Cd2 S3 Te2 Zn3 (11$\bar{2}$0) [R3m], slab thickness = 8.4 Å; r2SCAN+D4 (remark: doubtful: it includes the strain energy of another functional's geometry); surface energy 0.29 J/m2
ordered InTe$_{0.5}$Se$_{0.5}$ [R3m], sheet, layer count 1; DFT-LDA (remark: doubtful); ionization energy 5.69 eV
Ca1 Hf1 O2 Te1 (100) [I4mm], slab thickness = 5.7 Å; MACE-MPA-0+D3(BJ) (machine-learned potential); surface energy 1.47 J/m2
Ni-Cu compound NiCu [C2/m]; DFT (PBEsol); net moment 0.10 μB/atom
Nb4As3N [C2]; PET-MAD-S 1.6 (machine-learned potential) (remark: doubtful: the cell and its end members may not have kept one structure); energy of mixing from NbN and NbAs in the I41md structure 293.0 meV/atom
ordered Sn$_{0.25}$Ge$_{0.625}$Si$_{0.125}$ [P3m1], neutral H$_{i}$, relative to the pure elements, supercell of 32 atoms; DFT (PBE) (remark: doubtful: it includes the strain energy of another functional's geometry); defect formation energy 1.23 eV
CdSnP$_{2}$ (cadmium tin diphosphide) [R3m]; DFT (PBE); lattice constant a 4.228 Å; lattice constant c 20.55 Å; density 4.589 g/cm³; mean distance to the nearest neighbour 2.531 Å; shortest distance between two atoms 2.472 Å; vs lab value: CdSnP2 (chalcopyrite, I-42d): density = 4.86 g/cm³ (from lattice constants)
ordered Mo$_{0.25}$W$_{0.75}$S$_{2}$, sheet; DFT (PBE); ionization energy 5.77 eV
ordered In$_{1.5}$Ga$_{0.5}$O$_{3}$ [R3], W$_{In}$ (site 3 of 3), 1 out of 12; DFT-LDA (remark: doubtful: it includes the strain energy of another functional's geometry); substitution energy 1.85 eV
CsIO$_{3}$ (caesium iodate) [R3m], neutral O$_{i}$, relative to the pure elements, supercell of 35 atoms; DFT (PBEsol); defect formation energy 1.34 eV
Ge1 N4 Si2 (010) [P2$_{1}$/m], slab thickness = 5.9 Å; PBE+D3 (remark: doubtful: it includes the strain energy of another functional's geometry); surface energy 2.53 J/m2
wurtzite cuprous iodide [P6$_{3}$mc], neutral I$_{i}$, I-rich case, periodic cell with 36 atoms; PBE+D3(BJ) (remark: doubtful: it includes the strain energy of another functional's geometry); defect formation energy 2.09 eV
beta1-trinickel silicide (111), slab thickness = 10.0 Å; DFT (PBEsol); mean distance to the nearest neighbour 2.428 Å; distance between the film's outermost nuclei 7.951 Å; shortest distance between two atoms 2.415 Å
1T-TiSe2 [P-3m1], neutral Li interstitial, 27-atom cell; PBE+D3(BJ); density of states within about 0.4 eV of the Fermi level 0.350 states/eV per atom
As1 Ga3 In1 Sb3 [Amm2]; DFT (PBE) (remark: doubtful); shear modulus (Hill average) 24.28 GPa; Young's modulus (Hill average) 62.09 GPa; Poisson's ratio (Hill average) 0.278; Vickers hardness (empirical estimate) 3.667 GPa; longitudinal speed of sound in a polycrystal 3.857 km/s; transverse speed of sound in a polycrystal 2.137 km/s
diamond (carbon), (111)-oriented surface, 12.3 Å thick hydrogen-passivated film; optB88-vdW (remark: doubtful: it includes the strain energy of another functional's geometry); surface energy relative to the bulk and H2 molecules -0.645 J/m²
Na$_{3}$SbO$_{4}$ (trisodium antimonate) [P2/c]; HSE06@PBE; calculated widest gap near the Fermi level 4.161 eV; calculated gap between filled and empty levels 4.161 eV
Ru-Fe-Ni compound RuFe$_{2}$Ni [P4/mmm], (110)-oriented surface, slab thickness = 4.2 Å; DFT (PBEsol) (remark: doubtful: the cells may differ in a second way, such as a distortion that only some of them made, so their differences needn't come from the stated change); net moment 1.41 μB/atom
ScTaO4 [C2/c]; DFT (PBE); lattice constant a 6.800 Å; lattice constant b 10.77 Å; lattice constant c 4.957 Å; density 7.093 g/cm³; mean distance to the nearest neighbour 1.950 Å; β of the conventional cell 131.6 °
RuCuAl4 [R-3m], (11-20) surface, 8.2 Å film; DFT (PBE); density of states within about 0.2 eV of the Fermi level 0.473 states/eV per atom
WS2, As substituting for S in a sheet, 12.5% As; r2SCAN meta-GGA; work function 5.96 eV
wurtzite AlP [P63mc], (11-20) surface, 7.7 Å film; AM05; surface energy 0.85 J/m2
LaScTa2O8 [No. 8]; DFT (PBEsol); energy of formation -3.23 eV/atom
Hf4 Pt1 S8 Se2, sheet; DFT (PBEsol); ionization energy 5.96 eV